## reaction SiCl2OC(CH3)(CHC(CH3)(O))* → SiClOC(CH3)(CHC(CH3)(O))* + Cl* on Ni/Si-terminated NiSi(010) (axes b < a < c)
rev-vdW-DF2 results
Si-Cl distance in the transition state (breaking bond): 2.74 Å
magnitude of the transition state's imaginary frequency (rigid slab): 66 cm-1
net Bader charge on the adsorbate in the transition state: -2.22 e
zero-point correction to the forward barrier: -0.05 eV

## chlorine loss from adsorbed SiCl2N(CH3)2 (SiCl2N(CH3)2* → SiClN(CH3)2* + Cl*) on the Si/Ti-terminated C54-TiSi2(131) slab with bulk axes a < b < c
rev-vdW-DF2 results
remark: a reactant or product has no intact minimum
Si-Cl distance in the transition state (breaking bond): 2.70 Å
magnitude of the transition state's imaginary frequency (rigid slab): 97 cm-1
net Bader charge on the adsorbate in the transition state: -0.78 e
zero-point correction to the forward barrier: -0.01 eV